Calculated properties

tetragonal TiSnO4 (I41md), Al substitutional on Sn (AlSn); hybrid DFT (HSE06); donor level (+/0) above Ev 0.45 eV; donor level (+/0) below Ec 2.98 eV; acceptor level (0/-) above Ev 0.57 eV; acceptor level (0/-) below Ec 2.87 eV
tetragonal Zn2GeSiN4 (I-4), Li substitutional on Zn (LiZn), 2c site (0, 0.5, 0.25); DD-RSH-CAM (remark: further charges may be stable); acceptor level (0/-) above Ev 1.19 eV; acceptor level (0/-) below Ec 3.40 eV
ScWN3 (P21/m), O on N's site, site 2e at 0.21 0.25 0.61; hybrid DFT (HSE06); donor level (+/0) above Ev 2.13 eV; donor level (+/0) below Ec 0.45 eV
cubic Zn3BeTe4 (P-43m), vacancy on the Te sublattice (VTe); hybrid DFT (HSE06) (remark: further charges may be stable); transition level (2+/0) above Ev 0.95 eV; transition level (2+/0) below Ec 1.83 eV; transition level (0/2-) above Ev 1.72 eV; transition level (0/2-) below Ec 1.06 eV